Simulation summary

Formula; Space group; Case; Method; Remark; Principal ¹⁷⁷Hf hyperfine value (smallest in size) [MHz]; Principal ¹⁷⁷Hf hyperfine value (middle in size) [MHz]; Principal ¹⁷⁷Hf hyperfine value (largest in size) [MHz]
monoclinic HfO2; -; La(Hf)-Nb(Hf) pair, charge +1, spin 1/2, about C1 symmetry, nucleus: Hf with 7 O at 2.02 to 2.50 Å, 2.5 Å from the atom with the most spin; HSE06; the isotropic part lacks core polarization; -20.4; -21.2; -23.6
ordered Hf0.5Zr0.5O2; Pc; Si(Hf)-W(Hf) pair, polar orthorhombic phase, Hf and Zr in alternate (001) planes, charge 0, spin 1, about C1 symmetry, nucleus: Hf with 7 O at 2.03 to 2.30 Å, 3.74 Å from the atom with the most spin; HSE06; "hardly checked against measurements for such a metal; the isotropic part lacks core polarization"; 2.84; 3.22; 3.86